Calculated properties

| Compound | Symmetry | Case | Theory | Remark | Unstable stacking energy, atoms relaxed only perpendicular to the fault plane [mJ/m²] | Fractional slip displacement at the energy maximum, relaxed only along the plane normal | Ideal shear strength (atoms relaxed only normal to the slip plane) [GPa] |
|---|---|---|---|---|---|---|---|
| zinc telluride | F-43m, no. 216 | glide on (111) with slip vector 1/2[1-10], shuffle-set slip, 10×10²⁰ valence-band holes per cubic centimeter | DFT (r2SCAN) | not checked against measurements | 721 | 0.5 | 5.77 |